According to r²SCAN, Mg2ZnBN3 (P63/mmc) has a hole effective mass (harmonic mean over directions) of 0.474 m0.
At the HSE06 level, Li2AgF3 (P-3m1) (at 3 GPa) (remark: doubtful: two programs disagree under PBEsol) shows a hole effective mass (harmonic mean over directions) of 2.614 m0.
At the HSE06 level, scheelite-type YVO4 (under uniaxial strain of -4.5% in the [001] direction) (remark: doubtful) shows a hole effective mass (harmonic mean over directions) of 2.022 m0.
At the LDA level, urea (CH4N2O) (P-421m) (at p = 6 GPa) shows a hole effective mass (harmonic mean over directions) of 3.552 m0.
At the optB88-vdW level, BaSrSn4O6 (Amm2) shows a hole effective mass (harmonic mean over directions) of 0.295 m0.
At the r²SCAN level, SrPbMo2O8 (I-4) shows a hole effective mass (harmonic mean over directions) of 1.982 m0.
According to LDA, C10H9BrClNO2 (P21) (at p = 8 GPa) (remark: doubtful) has a hole effective mass (harmonic mean over directions) of 2.872 m0.
According to WC, Na3TeF (Pm-3m) has a hole effective mass (harmonic mean over directions) of 0.791 m0.
According to SCAN, K2Sb2TeSe3 (P1) (in the unit cell of Rb2Sb2TeSe3) has a hole effective mass (harmonic mean over directions) of 2.454 m0.
In the lab, unstrained CdSe (P63mc) shows a hole mass of 0.6 m_e. At the EV93 level, wurtzite CdSe (P63mc) (applied [0001]–[11-20] shear of +2.25%) shows a hole effective mass (harmonic mean over directions) of 0.323 m0.
At the PBEsol level, Fr3CuAg2P2 (C2/m) shows a hole effective mass (harmonic mean over directions) of 0.832 m0, a Hill-averaged shear modulus G_H of 7.91 GPa, a Young's modulus (Voigt–Reuss–Hill average) of 21.33 GPa, a Poisson's ratio (Hill) of 0.349 and a polycrystalline longitudinal sound velocity of 2.230 km s⁻¹.
According to rVV10, C9H5F3MoO3 (P1) (at p = 2 GPa) (remark: doubtful) has a hole effective mass (harmonic mean over directions) of 7.852 m0.